First-principles data

Formula	Space group	System	Theory	Remark	Result
tetragonal HfRu2B2	I4/mmm	at a pressure of 4 GPa	r²SCAN-L	-	volume 11.9 Å³ per atom
ThSi2-type YSi2	I41/amd	+1.5% biaxial strain in the (001) plane, other dimensions held	SCAN	-	density of states within about 0.2 eV of the Fermi level 0.428 states/eV per atom
hexagonal Mg5CdO6	P-6m2	-	mBJ	-	onset of strong absorption (10 per μm) 6.363 eV; reflectance at 589 nm 5.308 %; refractive index at 589 nm 1.599; extinction coefficient at 589 nm 0.000; refractive index at 193 nm 1.758; extinction coefficient at 193 nm 0.164
Rb2ZrClI3Br2	Cm	-	PET-MAD-S 1.6 (machine-learned potential)	-	highest zone-centre vibration of the computed cell 299.4 cm⁻¹
orthorhombic WRh2Cu	Pmmm	-	DFT-r2SCAN	-	density of states within about 0.2 eV of the Fermi level 0.493 states/eV per atom; mean Fermi velocity 6.208 10⁵ m/s; Drude plasma energy (mean over directions) 6.342 eV; resistivity times mean free path, ρλ (mean over directions) 8.205 10⁻¹⁶ Ω m²
tetragonal Mn2P	P4/nmm	lattice parameters set to Mn2As values	LAK	-	net moment 2.61 μB per atom
rhombohedral As4S3	R-3m	at a pressure of 1.5 GPa	r²SCAN+D3(BJ)	-	lowest optical phonon at the zone centre (negative if imaginary) 12.98 cm⁻¹
cubic Nb2MoRh	Fm-3m	-	DFT-PBEsol	without LO-TO splitting	top optical phonon 219 cm⁻¹